Compound	Symmetry	Functional	Remark	Computed band gap [eV]
Dy(OH)2Br	P21/m	hybrid DFT (HSE06)	4f levels left out	5.2